Simulation summary

SiFCH3* → SiCH3* + F* on the Mo/Si-terminated (110) surface of tetragonal MoSi2 by r²SCAN+rVV10//rev-vdW-DF2 (remark: the same calculation in rev-vdW-DF2 missed its lab check) -> intrinsic activation energy of the surface step, from the adsorbed reactant 0.45 eV
bare monoclinic HfO2(-111), band of the antisymmetric Mo-Cl stretch of Cl bonded to Hf and Mo (mixed with the skeletal bend at Mo bonded to four Cl and two O; one mode per cell) at the reacting site after the step MoCl5 → MoCl4* + Cl*, 1.3 nm² cell by rev-vdW-DF2 (remark: the product may have lower forms) -> average length of the bonds undergoing the stretching vibration 2.406 angstrom
monoclinic HfO2(010) between W(110) electrodes with 5.6 more O per nm², O atom (bonded to 3 W at 2.01 to 2.19 Å; 3.2 Å from the defect's centre; 1.1 Å outside the electrode's outer plane) at La on Hf's site (2.7 Å into the monoclinic HfO2(010) from the electrode's outer plane) in a stack by LAK ΔSCF on r²SCAN geometries (remark: atoms' shifts narrowly missed their lab check; one small model of the interface; includes a wider rearrangement of the stack; atoms move off their sites) -> XPS binding-energy shift of O 1s from the same atom's defect-free value 0.22 eV
amorphous SiO2 bearing 2.1 trimethylsiloxy (OSiMe3) groups and 2.1 OH per nm², surface C atom (bonded to 3 H, and to C of the adsorbate; 1.2 Å above the adsorbate-free surface's top heavy atom) beside reacted acetone (turned into C4H9O (with CH3 from the slab, on Si)), surface coverage 0.69 nm⁻² by r²SCAN on r²SCAN+rVV10 geometries (remark: one small patch, and a learned potential made the glass; the surface is metastable, as it has a lower form; other products may be lower) -> Bader charge on C in the ground state 0.07 e, final-state Bader charge of C, including the core-hole charge -1.08 e